DFT results

ScMgRh₄In₂ in #123 by DFT-r2SCAN -> average QTAIM atomic volume of Sc 9.7 Å3, average QTAIM atomic volume of Mg 5.3 Å3, average QTAIM atomic volume of Rh 20.3 Å3, average QTAIM atomic volume of In 15.7 Å3
Cu₄GaTe₅ in #160 by r2SCAN+rVV10 -> second-order elastic constant C11 82.7 GPa, second-order elastic constant C12 55.6 GPa, second-order elastic constant C13 46.5 GPa, second-order elastic constant C33 88.0 GPa, second-order elastic constant C44 8.9 GPa, second-order elastic constant C14 -5.1 GPa